(01-12) surface of GaF3 with one extra GaF3 unit, reaction Ga* + 3 F* + Si(CH3)3(OCH3)(g) → GaF2(OCH3)(g) + SiF(CH3)3(g) at the added Ga atom (originally bonded to 6 F), simulation cell with a 2.01 nm² cross-section parallel to the surface by r²SCAN+rVV10 (remark: this method missed its lab check on which materials etch) -> overall reaction energy per atom removed 2.66 eV
six-coordinate site of α-AlF3(01-12), reaction Al* + 3 F* + H2O(g) → Al vacancy + AlF2(OH)(g) + HF(g) at a top Al atom (originally bonded to 6 F), simulation cell with a 1.92 nm² cross-section parallel to the surface by ωB97M-V//r²SCAN+rVV10 (remark: r2SCAN+rVV10 missed its lab check on which materials etch) -> overall reaction energy per atom removed 5.96 eV
solid MgO in Fm-3m, etch reaction MgO(s) + 2 Hdmae(g) → Mg(dmae)2(g) + H2O(g) (dmae = 2-dimethylaminoethoxide) by r²SCAN+rVV10 -> overall reaction energy per atom removed 1.76 eV
solid SnF4 in I4/mmm, etch reaction SnF4(s) + 2 Hacnac(g) → SnF2(acnac)2(g) + 2 HF(g) (acnac = 4-iminopent-2-en-2-olate) by r²SCAN+rVV10 -> overall reaction energy per atom removed 1.03 eV
CdF2(111) facet, reaction Cd* + 2 F* + 2 Hacac(g) → Cd vacancy + Cd(acac)2(g) + 2 HF(g) at a top Cd atom (originally bonded to 7 F), simulation cell with a 1.50 nm² cross-section parallel to the surface by RPBE//r²SCAN+rVV10 (remark: r2SCAN+rVV10 missed its lab check on which materials etch) -> overall reaction energy per atom removed 2.09 eV
surface-fluorinated bixbyite In2O3(111) (F coverage: 3.4 atoms/nm²), reaction In* + 3 F* + 3 Htfac(g) → In vacancy + In(tfac)3(g) + 3 HF(g) (tfac = trifluoroacetylacetonate) at a top In atom (originally bonded to 3 O and 3 F), simulation cell with a 1.78 nm² cross-section parallel to the surface by rev-vdW-DF2//r²SCAN+rVV10 (remark: r2SCAN+rVV10 missed its lab check on which materials etch) -> overall reaction energy per atom removed 4.15 eV
LaCl3(10-10), reaction La* + 3 Cl* + C2H6(g) → La vacancy + LaCl2(C2H5)(g) + HCl(g) at a top La atom (originally bonded to 8 Cl), 1.96 nm² cell by HSE06-D3(BJ)//r²SCAN+rVV10 (remark: r2SCAN+rVV10 missed its lab check on which materials etch) -> overall reaction energy per atom removed 7.67 eV
ZnF2(101) facet, reaction Zn* + 2 F* + SiCl4(g) → Zn vacancy + ZnFCl(g) + SiFCl3(g) at a top Zn atom (originally bonded to 5 F), simulation cell with a 1.32 nm² cross-section parallel to the surface by HSE06-D3(BJ)//r²SCAN+rVV10 (remark: r2SCAN+rVV10 missed its lab check on which materials etch) -> overall reaction energy per atom removed 2.32 eV
solid BaF2 in Fm-3m, etch reaction BaF2(s) + TMEDA(g) → BaF2(TMEDA)(g) (TMEDA = tetramethylethylenediamine) by RPBE//r²SCAN+rVV10 (remark: only r2SCAN+rVV10 has a lab check's verdict) -> overall reaction energy per atom removed 2.14 eV
solid ScF3 in Pm-3m, etch reaction ScF3(s) + DME(g) → ScF3(DME)(g) (DME = 1,2-dimethoxyethane) by rev-vdW-DF2//r²SCAN+rVV10 (remark: only r2SCAN+rVV10 has a lab check's verdict) -> overall reaction energy per atom removed 1.48 eV
YF3(010) facet, reaction Y* + 3 F* + 3 HCOOH(g) → Y vacancy + Y(HCOO)3(g) + 3 HF(g) at a top Y atom (originally bonded to 8 F), simulation cell with a 1.66 nm² cross-section parallel to the surface by r²SCAN+rVV10 (remark: this method missed its lab check on which materials etch) -> overall reaction energy per atom removed 5.94 eV
solid SrF2 in Fm-3m, etch reaction SrF2(s) + TMEDA(g) → SrF2(TMEDA)(g) (TMEDA = tetramethylethylenediamine) by RPBE//r²SCAN+rVV10 (remark: only r2SCAN+rVV10 has a lab check's verdict) -> overall reaction energy per atom removed 2.35 eV
CuCl2(001) facet, reaction Cu* + 2 Cl* + HNMe2(g) → Cu vacancy + CuCl(NMe2)(g) + HCl(g) at a top Cu atom (originally bonded to 4 Cl), simulation cell with a 1.67 nm² cross-section parallel to the surface by r²SCAN+rVV10 (remark: this method missed its lab check on which materials etch; a lower magnetic state may exist) -> overall reaction energy per atom removed 3.56 eV
CrF3(01-12) (5-fold-coordinated site), reaction Cr* + 3 F* + Hacac(g) → Cr vacancy + CrF2(acac)(g) + HF(g) at a top Cr atom (originally bonded to 5 F), simulation cell with a 1.27 nm² cross-section parallel to the surface by RPBE//r²SCAN+rVV10 (remark: r2SCAN+rVV10 missed its lab check on which materials etch; includes a rearrangement of the surface) -> overall reaction energy per atom removed 2.83 eV
CuCl(110) facet, reaction Cu* + Cl* + H(Me2amd)(g) → Cu vacancy + Cu(Me2amd)(g) + HCl(g) (Me2amd = N,N'-dimethylacetamidinate) at a top Cu atom (originally bonded to 3 Cl), simulation cell with a 1.60 nm² cross-section parallel to the surface by r²SCAN+rVV10 (remark: this method missed its lab check on which materials etch; the whole slab distorted, so it may not be the real surface) -> overall reaction energy per atom removed 3.95 eV
beta-ZrF4 (-111), reaction Zr* + 4 F* + 3 H2(g) → Zr vacancy + ZrH3F(g) + 3 HF(g) at a top Zr atom (originally bonded to 6 F), simulation cell with a 1.80 nm² cross-section parallel to the surface by HSE06-D3(BJ)//r²SCAN+rVV10 (remark: r2SCAN+rVV10 missed its lab check on which materials etch) -> overall reaction energy per atom removed 8.97 eV
AgCl(100) facet, reaction Ag* + Cl* + HI(g) → Ag vacancy + AgI(g) + HCl(g) at a top Ag atom (originally bonded to 4 Cl), simulation cell with a 1.81 nm² cross-section parallel to the surface by RPBE//r²SCAN+rVV10 (remark: r2SCAN+rVV10 missed its lab check on which materials etch; the whole slab distorted, so it may not be the real surface) -> overall reaction energy per atom removed 0.38 eV
FeCl2(10-14) facet, reaction Fe* + 2 Cl* + CH4(g) → Fe vacancy + FeCl(CH3)(g) + HCl(g) at a top Fe atom (originally bonded to 5 Cl), simulation cell with a 1.50 nm² cross-section parallel to the surface by rev-vdW-DF2//r²SCAN+rVV10 (remark: r2SCAN+rVV10 missed its lab check on which materials etch; includes a rearrangement of the surface; its electronic state is in doubt; the vacancy's form may be peculiar to r2SCAN+rVV10) -> overall reaction energy per atom removed 3.47 eV
solid LaF3 in P-3c1, etch reaction LaF3(s) + 2 NH3(g) → LaF(NH2)2(g) + 2 HF(g) by ωB97M-V//r²SCAN+rVV10 (remark: only r2SCAN+rVV10 has a lab check's verdict) -> overall reaction energy per atom removed 7.81 eV
MgCl2(10-14) facet, reaction Mg* + 2 Cl* + 2 H2O(g) → Mg vacancy + Mg(OH)2(g) + 2 HCl(g) at a top Mg atom (originally bonded to 5 Cl), simulation cell with a 1.56 nm² cross-section parallel to the surface by rev-vdW-DF2//r²SCAN+rVV10 (remark: r2SCAN+rVV10 missed its lab check on which materials etch) -> overall reaction energy per atom removed 4.70 eV
m-ZrO2(-111) fluorinated to 18.0 F per nm², reaction Zr* + 4 F* + 4 H2O(g) → Zr vacancy + Zr(OH)4(g) + 4 HF(g) at a top Zr atom (originally bonded to 6 F; already out on the surface, 6.4 Å from its lattice site), 1.33 nm² cell of a rebuilt version of the surface by RPBE//r²SCAN+rVV10 (remark: r2SCAN+rVV10 missed its lab check on which materials etch; the surface has many rebuilt forms, and lower ones may exist; the surface is metastable, as it has a lower form) -> overall reaction energy per atom removed 3.40 eV
solid ZrF4 in C2/c, etch reaction ZrF4(s) + en(g) → ZrF4(en)(g) (en = ethylenediamine) by r²SCAN+rVV10 -> overall reaction energy per atom removed 0.69 eV
solid PdCl2 in Pnnm, etch reaction PdCl2(s) + 2 CF3COOH(g) → Pd(CF3COO)2(g) + 2 HCl(g) by rev-vdW-DF2//r²SCAN+rVV10 (remark: only r2SCAN+rVV10 has a lab check's verdict) -> overall reaction energy per atom removed 2.36 eV
amorphous HfOF2 model, reaction Hf* + 4 F* + 2 C2H6(g) → Hf vacancy + HfF2(C2H5)2(g) + 2 HF(g) at a top Hf atom (originally bonded to 6 F), simulation cell with a 1.39 nm² cross-section parallel to the surface by r²SCAN+rVV10 (remark: this method missed its lab check on which materials etch; one site of one small amorphous model) -> overall reaction energy per atom removed 7.81 eV